Relaxed structures from a DFT study of interstitial C near the interface of nitrided SiO2 on 4H-SiC(11-20)

They can include metastable forms and reference structures, such as a clean host or a free molecule. Learned potentials proposed many of the starting structures, and made any amorphous part.

A periodic cell (C69H4N12O60Si107, net moment 2 μB), relaxed in r2SCAN:
252
Lattice="10.6618 0 0 0 10.0772 0 0.2082 1.0451 27.3764" pbc="T T T"
Si 2.724 10.012 0.431
Si 7.999 0.42 0.743
Si 0.779 3.01 0.737
Si 9.853 5.448 0.721
Si 0.871 7.826 0.737
Si 6.186 7.824 0.72
C 6.284 9.708 0.701
Si 6.304 2.887 0.759
Si 4.574 5.249 0.776
N 1.019 9.59 0.783
C 2.491 2.415 0.907
N 6.21 4.628 0.919
N 0.772 4.743 0.906
N 4.618 7.01 0.902
N 9.928 7.186 0.914
N 7.86 2.166 0.956
Si 0.087 0.26 2.131
C 3.604 9.655 2.103
Si 5.343 0.292 2.183
C 5.307 2.188 2.208
C 10.629 2.158 2.197
Si 8.864 2.803 2.24
C 8.884 4.699 2.171
Si 1.777 5.321 2.23
Si 7.126 5.319 2.236
C 1.841 7.186 2.204
C 7.17 7.205 2.184
Si 3.632 7.749 2.204
Si 8.939 7.843 2.211
C 8.955 9.732 2.165
Si 3.562 2.854 2.333
C 3.56 4.72 2.26
Si 2.705 0.246 3.694
Si 8.049 0.282 3.745
Si 6.27 7.84 3.75
C 0.925 9.723 3.723
C 6.262 9.733 3.727
C 2.673 2.15 3.803
C 8.015 2.182 3.792
Si 0.891 2.78 3.761
Si 6.231 2.798 3.769
C 0.908 4.675 3.775
C 6.248 4.692 3.785
Si 4.471 5.331 3.796
Si 9.793 5.316 3.754
C 4.494 7.217 3.783
C 9.809 7.218 3.766
Si 0.936 7.83 3.75
Si 0.041 0.27 5.281
Si 5.371 0.271 5.278
C 5.351 2.166 5.303
C 10.682 2.163 5.304
Si 3.574 2.783 5.328
Si 8.908 2.793 5.318
C 3.579 4.675 5.316
C 8.912 4.682 5.299
Si 1.802 5.305 5.307
Si 7.138 5.315 5.311
C 1.818 7.204 5.291
C 7.151 7.211 5.29
Si 3.595 7.834 5.303
Si 8.928 7.831 5.301
C 3.592 9.718 5.266
C 8.925 9.72 5.287
Si 2.703 0.269 6.823
Si 8.036 0.271 6.831
Si 0.916 2.785 6.843
Si 6.248 2.79 6.839
C 0.918 4.674 6.844
C 6.251 4.679 6.847
Si 4.474 5.309 6.848
Si 9.807 5.309 6.838
C 4.482 7.204 6.841
C 9.815 7.203 6.836
Si 0.93 7.826 6.83
Si 6.259 7.83 6.828
C 0.927 9.714 6.829
C 6.257 9.718 6.821
C 2.691 2.162 6.86
C 8.024 2.165 6.854
C 5.361 2.163 8.372
C 10.692 2.158 8.381
Si 3.584 2.785 8.393
Si 8.916 2.784 8.39
C 3.587 4.675 8.383
C 8.919 4.673 8.378
Si 1.811 5.304 8.377
Si 7.145 5.308 8.378
C 1.821 7.199 8.363
C 7.152 7.202 8.361
Si 3.596 7.826 8.377
Si 8.929 7.823 8.371
C 3.592 9.715 8.368
C 8.926 9.712 8.37
Si 5.369 10.346 8.36
Si 10.702 10.342 8.379
C 2.695 2.158 9.936
C 8.026 2.158 9.93
Si 0.915 2.776 9.922
Si 6.25 2.786 9.907
C 0.922 4.665 9.914
C 6.257 4.675 9.915
Si 4.482 5.305 9.915
Si 9.807 5.298 9.917
C 4.494 7.202 9.915
C 9.823 7.193 9.903
Si 0.94 7.817 9.902
Si 6.271 7.824 9.899
C 0.932 9.707 9.929
C 6.263 9.712 9.891
Si 2.708 10.339 9.92
Si 8.04 10.341 9.913
C 5.368 2.168 11.438
Si 1.819 5.287 11.444
C 1.836 7.194 11.425
C 7.165 7.202 11.428
Si 8.952 7.819 11.44
Si 5.385 10.343 11.424
C 10.69 2.149 11.459
Si 3.579 2.785 11.475
Si 8.906 2.766 11.48
C 3.605 4.677 11.452
C 8.91 4.66 11.464
Si 7.138 5.306 11.453
Si 3.617 7.819 11.459
C 3.598 9.716 11.466
C 8.927 9.711 11.454
Si 10.705 10.328 11.483
Si 0.879 2.737 13.028
Si 6.24 2.788 12.994
C 0.92 4.642 12.992
C 6.255 4.678 13.032
Si 4.47 5.307 13.012
Si 9.833 5.3 12.975
C 4.542 7.189 13.022
C 9.876 7.187 12.972
Si 0.984 7.805 12.983
Si 6.308 7.814 12.988
C 6.281 9.709 12.962
Si 8.058 10.315 13.024
Si 2.695 10.353 13.017
C 8.008 2.143 13.058
C 2.654 2.161 13.056
C 0.94 9.693 13.08
N 2.004 7.122 14.249
N 10.565 2.014 14.342
N 5.215 2.158 14.27
N 3.482 4.64 14.329
N 7.311 7.152 14.29
Si 1.873 5.386 14.424
N 8.999 9.593 14.36
Si 5.337 10.471 14.381
Si 3.634 2.887 14.483
Si 7.232 5.392 14.481
Si 3.582 7.835 14.486
Si 8.925 7.83 14.453
C 3.64 9.7 14.494
Si 8.982 2.777 14.555
C 8.99 4.681 14.563
Si 10.593 10.336 14.564
H 3.13 10.055 15.399
O 6.345 10.129 15.586
O 0.913 5.17 15.745
H 8.401 2.284 15.823
O 6.463 4.927 15.827
O 9.629 7.12 15.765
Si 9.973 5.51 15.934
O 4.193 7.315 15.899
O 3.146 2.518 16.01
O 0.462 9.862 16.059
O 4.159 4.671 17.148
Si 6.4 10.006 17.165
Si 5.742 5.039 17.25
Si 3.344 3.307 17.43
O 9.552 5.058 17.432
Si 4.639 7.586 17.425
O 5.139 9.11 17.62
O 7.777 9.307 17.572
Si 0.539 9.952 17.691
O 6.429 1.397 17.79
O 5.838 6.557 17.782
O 0.358 1.433 18.051
O 1.904 3.556 18.091
O 6.413 3.987 18.272
O 1.965 9.447 18.271
O 3.411 7.326 18.441
O 4.232 2.486 18.521
O 10.094 9.116 18.545
Si 5.841 2.547 18.731
Si 0.935 2.61 18.977
Si 9.901 4.993 19.009
Si 8.541 9.246 18.987
Si 2.754 8.501 19.333
O 10.333 3.497 19.447
O 0.469 6.001 19.351
O 7.923 7.98 19.773
O 8.651 5.456 19.939
O 8.274 10.548 19.923
O 3.977 9.277 20.048
O 1.806 2.006 20.192
O 6.319 2.292 20.239
O 1.804 7.902 20.501
Si 0.694 6.769 20.765
Si 8.473 6.847 20.771
Si 7.23 1.16 20.959
O 9.933 7.39 21.244
Si 4.585 9.723 21.473
O 6.17 10.104 21.467
Si 2.36 1.767 21.674
O 3.751 0.973 21.839
O 1.083 5.717 21.939
O 7.509 6.635 22.04
O 8.115 1.903 22.099
O 1.188 0.945 22.449
O 2.672 3.166 22.435
O 4.32 8.515 22.514
O 9.773 4.043 22.632
O 7.083 4.178 22.846
Si 8.395 3.228 23
Si 0.259 5.08 23.188
Si 6.885 5.736 23.245
O 5.343 6.217 23.473
Si 4.903 7.755 23.813
Si 2.514 3.367 24.035
O 10.233 6.232 24.063
Si 1.145 10.825 24.055
O 1.328 4.439 24.214
O 6.28 8.499 24.172
O 8.6 2.768 24.545
O 1.903 9.47 24.462
O 10.284 10.816 24.539
O 7.693 5.902 24.647
O 1.994 1.979 24.698
O 3.893 3.84 24.745
O 7.652 10.471 24.935
O 3.844 7.874 25.043
O 8.866 8.185 24.956
Si 9.086 6.593 25.118
Si 8.942 1.33 25.193
Si 7.439 8.901 25.191
Si 2.757 8.886 25.701
Si 4.336 3.906 26.305
O 9.448 6.135 26.628
O 3.454 10.062 26.593
O 5.894 3.54 26.656
O 1.697 8.224 26.736
O 6.995 8.42 26.665
O 9.134 1.336 26.788
H 0.374 3.667 26.828
O 4.165 5.458 26.858
H 5.968 11.097 27.176
C 3.294 2.699 27.252

A periodic cell (C69H4N12O60Si107, charge -2), relaxed in r2SCAN:
252
Lattice="10.6618 0 0 0 10.0772 0 0.2082 1.0451 27.3764" pbc="T T T"
Si 9.615 5.523 0.515
Si 2.731 0.066 0.627
C 2.931 1.938 0.589
Si 1.169 2.677 0.602
Si 8.045 0.386 0.742
C 1.33 4.466 0.655
Si 6.202 7.806 0.708
C 6.332 9.677 0.732
Si 6.337 2.83 0.796
Si 4.634 5.233 0.813
Si 0.919 7.796 0.809
N 7.924 2.135 0.902
N 6.261 4.573 0.946
N 4.65 6.995 0.924
N 9.946 7.222 0.899
N 1.062 9.564 0.878
C 0.111 2.093 2.123
Si 9.006 2.79 2.137
C 8.959 4.688 2.13
Si 0.123 0.221 2.182
Si 5.422 0.239 2.233
Si 3.663 2.697 2.222
Si 1.923 5.223 2.178
Si 7.194 5.264 2.247
C 1.9 7.127 2.243
C 7.218 7.16 2.159
Si 3.675 7.7 2.237
Si 8.983 7.825 2.214
C 3.681 9.589 2.171
C 8.993 9.706 2.174
C 5.433 2.114 2.271
C 3.684 4.591 2.273
Si 2.763 0.189 3.724
Si 8.119 0.26 3.744
C 2.754 2.086 3.741
C 8.141 2.157 3.747
Si 0.981 2.747 3.696
C 0.979 4.633 3.749
Si 9.869 5.281 3.707
Si 6.325 7.779 3.746
Si 6.342 2.754 3.779
C 6.335 4.642 3.804
Si 4.552 5.229 3.795
C 4.552 7.135 3.798
C 9.861 7.183 3.763
Si 0.995 7.773 3.764
C 0.981 9.666 3.759
C 6.337 9.673 3.757
Si 0.108 0.236 5.288
Si 5.438 0.225 5.286
C 0.113 2.126 5.279
C 5.436 2.117 5.306
Si 3.649 2.734 5.279
Si 9.003 2.762 5.288
C 3.64 4.62 5.321
C 8.997 4.646 5.283
Si 1.857 5.252 5.29
Si 7.224 5.264 5.308
C 1.873 7.153 5.31
C 7.214 7.163 5.294
Si 3.653 7.772 5.306
Si 8.988 7.79 5.295
C 3.658 9.663 5.287
C 8.99 9.682 5.292
C 2.767 2.117 6.837
C 8.1 2.129 6.837
Si 0.989 2.75 6.82
Si 6.322 2.751 6.83
C 0.988 4.633 6.849
C 6.318 4.638 6.849
Si 4.532 5.26 6.842
Si 9.88 5.262 6.821
C 9.871 7.162 6.841
Si 0.986 7.782 6.832
Si 6.316 7.784 6.824
C 0.988 9.673 6.843
C 6.32 9.673 6.833
Si 2.764 10.303 6.824
Si 8.099 10.313 6.823
C 4.54 7.157 6.853
C 0.099 2.123 8.373
C 5.428 2.126 8.372
Si 3.648 2.749 8.374
Si 8.985 2.752 8.37
C 3.648 4.636 8.387
C 8.981 4.638 8.376
Si 1.87 5.261 8.37
Si 7.205 5.269 8.374
C 1.872 7.16 8.376
C 7.205 7.164 8.368
Si 3.648 7.785 8.377
Si 8.982 7.786 8.365
C 3.65 9.676 8.378
C 8.984 9.676 8.373
Si 0.099 10.309 8.376
Si 5.428 10.31 8.358
C 2.755 2.124 9.93
C 8.087 2.127 9.923
Si 0.975 2.747 9.908
Si 6.308 2.756 9.901
C 0.977 4.634 9.92
C 6.312 4.642 9.919
Si 4.536 5.267 9.91
Si 9.862 5.265 9.911
C 4.542 7.167 9.928
C 9.871 7.161 9.908
Si 0.989 7.784 9.901
Si 6.32 7.79 9.895
C 0.984 9.674 9.938
C 6.316 9.679 9.897
Si 2.761 10.308 9.916
Si 8.095 10.312 9.904
C 5.422 2.139 11.44
Si 1.866 5.258 11.442
Si 7.189 5.275 11.448
C 1.88 7.166 11.435
C 7.208 7.174 11.436
Si 8.996 7.791 11.433
Si 5.434 10.316 11.418
C 10.744 2.121 11.455
Si 8.959 2.742 11.469
Si 3.631 2.76 11.462
C 3.655 4.65 11.458
C 8.962 4.634 11.467
Si 3.662 7.791 11.462
C 3.646 9.688 11.473
C 8.974 9.684 11.455
Si 0.09 10.303 11.479
Si 0.925 2.717 13.017
Si 6.286 2.766 12.989
C 0.965 4.619 12.999
C 6.3 4.655 13.037
Si 4.515 5.282 13.01
Si 9.878 5.274 12.969
C 4.584 7.166 13.043
C 9.918 7.163 12.974
Si 1.026 7.782 12.981
Si 6.35 7.79 12.987
C 6.325 9.686 12.964
Si 2.735 10.331 13.011
Si 8.102 10.294 13.014
C 2.7 2.138 13.053
C 8.055 2.12 13.057
C 0.981 9.67 13.091
N 10.611 2.001 14.342
N 5.257 2.138 14.276
N 3.527 4.624 14.336
N 2.04 7.104 14.259
N 7.353 7.135 14.297
Si 1.915 5.365 14.42
Si 8.968 7.813 14.443
N 9.036 9.575 14.361
Si 5.37 10.451 14.369
Si 9.027 2.761 14.545
Si 3.672 2.869 14.474
Si 7.273 5.375 14.477
Si 3.613 7.82 14.497
C 3.675 9.684 14.494
C 9.031 4.666 14.571
Si 10.624 10.325 14.562
H 3.17 10.047 15.399
O 6.351 10.094 15.593
H 8.455 2.267 15.82
O 6.484 4.937 15.829
O 0.958 5.157 15.751
O 9.677 7.114 15.763
Si 10.018 5.503 15.927
O 3.164 2.522 16.009
O 4.177 7.34 15.953
O 0.451 9.893 16.09
O 4.158 4.691 17.143
Si 5.744 5.052 17.238
Si 6.405 10.026 17.169
Si 3.333 3.329 17.419
O 9.597 5.08 17.435
Si 4.647 7.6 17.472
O 7.814 9.397 17.572
O 5.175 9.114 17.676
Si 0.538 9.963 17.715
O 6.395 1.428 17.767
O 5.848 6.562 17.793
O 0.424 1.433 18.142
O 1.896 3.585 18.088
O 1.95 9.388 18.246
O 6.403 4.002 18.267
O 4.21 2.515 18.525
O 3.454 7.335 18.533
O 10.089 9.152 18.59
Si 5.818 2.568 18.723
Si 0.952 2.662 19.028
Si 9.889 5.015 19.019
Si 8.532 9.298 19.006
O 10.307 3.514 19.447
O 0.45 6.003 19.431
Si 2.72 8.509 19.371
O 7.867 8.015 19.718
O 8.602 5.485 19.888
O 8.258 10.579 19.97
O 3.881 9.397 20.05
O 6.296 2.32 20.227
O 1.816 2.19 20.3
O 1.746 7.926 20.53
Si 8.378 6.868 20.722
Si 0.616 6.812 20.834
Si 7.191 1.202 20.983
O 9.824 7.426 21.234
O 6.118 10.14 21.449
Si 4.516 9.828 21.471
O 3.772 1.126 21.84
Si 2.347 1.875 21.785
O 7.327 6.642 21.908
O 8.037 1.982 22.123
O 0.961 5.827 22.07
O 1.198 0.957 22.471
O 4.153 8.626 22.481
O 2.618 3.209 22.656
O 9.616 4.181 22.666
O 6.914 4.223 22.822
Si 8.261 3.323 23.033
Si 6.685 5.802 23.153
Si 10.764 5.185 23.308
O 5.154 6.329 23.378
Si 4.778 7.88 23.775
O 6.174 8.626 24.013
Si 0.978 10.845 24.073
Si 2.309 3.395 24.248
O 10.057 6.305 24.197
O 1.16 4.509 24.3
O 10.065 10.828 24.358
O 7.481 6.028 24.523
O 8.495 2.861 24.57
O 1.777 9.549 24.56
O 1.681 2.019 24.808
O 8.677 8.342 24.763
O 7.452 10.627 24.906
O 3.615 3.72 25.119
Si 8.808 6.76 25.097
O 3.833 8.107 25.063
Si 7.267 9.044 25.1
Si 8.815 1.384 25.161
Si 2.756 9.099 25.779
O 6.815 8.515 26.544
O 3.409 10.368 26.605
O 9.114 1.262 26.732
Si 4.129 3.916 26.655
O 8.736 6.523 26.669
H 0.698 3.201 26.781
O 5.709 3.434 26.817
O 1.825 8.308 26.814
O 4.248 5.545 26.85
H 5.997 11.09 27.23
N 0.416 5.719 27.275

A periodic cell (C69H4N12O60Si107, charge -1, net moment 1 μB), relaxed in r2SCAN:
252
Lattice="10.6618 0 0 0 10.0772 0 0.2082 1.0451 27.3764" pbc="T T T"
Si 9.614 5.54 0.507
Si 2.731 0.061 0.624
C 2.919 1.94 0.59
Si 1.152 2.645 0.605
Si 8.045 0.388 0.737
C 1.283 4.442 0.704
Si 6.204 7.809 0.703
C 6.332 9.68 0.733
Si 6.333 2.833 0.794
Si 4.632 5.236 0.816
Si 0.92 7.799 0.805
N 7.919 2.138 0.906
N 6.254 4.575 0.945
N 4.652 6.994 0.929
N 9.946 7.232 0.902
N 1.063 9.565 0.883
C 0.11 2.09 2.138
Si 8.997 2.791 2.141
C 8.957 4.69 2.126
Si 0.122 0.215 2.188
Si 5.423 0.239 2.232
Si 3.664 2.693 2.22
Si 1.923 5.239 2.205
Si 7.192 5.268 2.24
C 1.902 7.131 2.246
C 7.219 7.163 2.158
Si 3.679 7.704 2.238
Si 8.982 7.831 2.214
C 3.68 9.592 2.174
C 8.992 9.711 2.178
C 5.429 2.117 2.272
C 3.679 4.594 2.28
Si 2.763 0.186 3.726
Si 8.117 0.259 3.746
C 2.751 2.086 3.743
Si 0.974 2.737 3.71
Si 9.866 5.282 3.702
Si 6.329 7.783 3.745
C 8.135 2.157 3.751
Si 6.34 2.754 3.778
C 0.977 4.627 3.753
C 6.337 4.644 3.805
Si 4.555 5.237 3.798
C 4.556 7.138 3.799
C 9.864 7.183 3.764
Si 0.997 7.774 3.768
C 0.981 9.665 3.765
C 6.337 9.676 3.758
Si 0.106 0.231 5.293
Si 5.438 0.224 5.288
C 0.106 2.123 5.286
C 5.433 2.119 5.306
Si 3.647 2.731 5.284
Si 8.997 2.759 5.29
C 3.643 4.619 5.321
C 8.996 4.647 5.283
Si 1.863 5.252 5.29
Si 7.221 5.27 5.311
C 1.879 7.151 5.31
C 7.217 7.165 5.294
Si 3.658 7.774 5.308
Si 8.991 7.792 5.297
C 3.658 9.664 5.289
C 8.989 9.682 5.294
C 2.762 2.117 6.839
C 8.096 2.13 6.838
Si 0.986 2.745 6.823
Si 6.317 2.75 6.834
C 0.986 4.632 6.845
C 6.319 4.638 6.85
Si 4.537 5.26 6.843
Si 9.877 5.269 6.823
C 9.876 7.164 6.84
Si 0.991 7.783 6.834
Si 6.321 7.786 6.825
C 0.989 9.672 6.846
C 6.32 9.675 6.834
Si 2.764 10.301 6.827
Si 8.098 10.312 6.826
C 4.545 7.158 6.853
C 0.094 2.122 8.373
C 5.423 2.126 8.372
Si 3.646 2.747 8.375
Si 8.98 2.749 8.374
C 3.648 4.635 8.386
C 8.981 4.638 8.374
Si 1.871 5.265 8.371
Si 7.206 5.271 8.375
C 1.879 7.161 8.374
C 7.211 7.164 8.367
Si 3.655 7.786 8.38
Si 8.987 7.787 8.367
C 3.651 9.676 8.379
C 8.984 9.677 8.374
Si 0.099 10.306 8.38
Si 5.428 10.309 8.361
C 2.751 2.125 9.929
C 8.082 2.127 9.923
Si 0.971 2.744 9.912
Si 6.305 2.754 9.902
C 0.978 4.633 9.915
C 6.313 4.642 9.917
Si 4.538 5.271 9.912
Si 9.863 5.265 9.91
C 4.549 7.168 9.926
C 9.878 7.161 9.907
Si 0.994 7.784 9.903
Si 6.325 7.791 9.897
C 0.985 9.674 9.938
C 6.317 9.679 9.896
Si 2.761 10.306 9.919
Si 8.095 10.31 9.907
C 5.419 2.14 11.438
Si 1.869 5.259 11.441
C 1.886 7.166 11.432
C 7.214 7.174 11.434
Si 9.001 7.791 11.436
Si 5.434 10.315 11.421
C 10.74 2.121 11.454
Si 8.956 2.739 11.472
Si 3.629 2.757 11.467
C 3.656 4.649 11.454
C 8.961 4.633 11.463
Si 7.188 5.277 11.451
Si 3.667 7.791 11.465
C 3.647 9.688 11.471
C 8.975 9.684 11.454
Si 0.091 10.301 11.483
Si 0.924 2.715 13.02
Si 6.284 2.764 12.992
C 0.965 4.619 12.992
C 6.302 4.654 13.034
Si 4.517 5.283 13.012
Si 9.878 5.276 12.972
C 4.588 7.166 13.041
C 9.923 7.163 12.972
Si 1.03 7.781 12.983
Si 6.354 7.791 12.989
C 6.325 9.686 12.963
Si 2.736 10.33 13.014
Si 8.102 10.292 13.017
C 2.699 2.138 13.052
C 8.053 2.12 13.055
C 0.982 9.67 13.089
N 10.607 2 14.337
N 5.254 2.137 14.273
N 3.526 4.621 14.328
N 2.045 7.101 14.254
N 7.357 7.133 14.293
Si 1.916 5.365 14.421
Si 8.97 7.812 14.446
N 9.038 9.574 14.357
Si 5.371 10.45 14.374
Si 9.024 2.76 14.55
Si 3.671 2.868 14.48
Si 7.272 5.374 14.481
Si 3.618 7.818 14.501
C 3.676 9.683 14.493
C 9.031 4.664 14.567
Si 10.626 10.324 14.567
H 3.171 10.043 15.399
O 6.358 10.094 15.589
O 0.955 5.151 15.743
H 8.447 2.263 15.819
O 6.48 4.932 15.823
O 9.68 7.111 15.76
Si 10.017 5.501 15.931
O 4.181 7.334 15.95
O 3.16 2.521 16.009
O 0.455 9.89 16.086
O 4.158 4.686 17.136
Si 5.744 5.048 17.238
Si 6.407 10.024 17.17
Si 3.332 3.327 17.424
O 9.594 5.075 17.433
Si 4.65 7.597 17.473
O 7.817 9.395 17.569
O 5.174 9.113 17.666
Si 0.541 9.96 17.716
O 6.394 1.428 17.761
O 5.851 6.559 17.786
O 0.424 1.431 18.133
O 1.894 3.583 18.086
O 1.953 9.384 18.242
O 6.404 3.998 18.264
O 4.21 2.513 18.526
O 3.455 7.33 18.528
O 10.09 9.147 18.586
Si 5.819 2.565 18.724
Si 0.948 2.658 19.025
Si 9.884 5.009 19.02
Si 8.533 9.294 19.006
O 10.301 3.507 19.442
O 0.446 5.996 19.43
Si 2.721 8.504 19.368
O 7.866 8.011 19.715
O 8.597 5.48 19.887
O 3.884 9.39 20.047
O 8.26 10.575 19.969
O 6.299 2.316 20.226
O 1.81 2.183 20.297
O 1.744 7.921 20.526
Si 8.376 6.864 20.72
Si 0.615 6.808 20.831
Si 7.193 1.196 20.983
O 9.822 7.419 21.234
O 6.119 10.135 21.449
Si 4.516 9.826 21.466
O 3.772 1.124 21.834
Si 2.347 1.87 21.779
O 7.326 6.641 21.909
O 8.037 1.976 22.127
O 0.961 5.826 22.07
O 1.2 0.954 22.475
O 4.149 8.629 22.483
O 2.616 3.205 22.653
O 9.614 4.179 22.666
O 6.912 4.22 22.825
Si 8.259 3.32 23.03
Si 6.682 5.799 23.149
Si 10.762 5.182 23.303
O 5.151 6.328 23.38
Si 4.777 7.88 23.769
O 6.172 8.626 24.014
Si 0.978 10.845 24.073
Si 2.304 3.392 24.24
O 10.059 6.298 24.205
O 1.157 4.507 24.301
O 10.066 10.824 24.364
O 7.474 6.027 24.525
O 8.495 2.861 24.571
O 1.773 9.549 24.571
O 1.679 2.019 24.815
O 8.677 8.341 24.766
O 7.451 10.627 24.919
O 3.608 3.722 25.12
Si 8.803 6.757 25.087
O 3.838 8.104 25.067
Si 7.267 9.043 25.096
Si 8.815 1.385 25.158
Si 2.761 9.096 25.776
O 6.817 8.512 26.545
Si 4.121 3.915 26.649
O 3.413 10.365 26.611
O 9.117 1.27 26.734
O 8.741 6.52 26.667
H 0.659 3.204 26.786
O 5.7 3.444 26.819
O 1.839 8.305 26.825
O 4.201 5.544 26.878
H 5.998 11.092 27.229
N 0.434 5.752 27.28
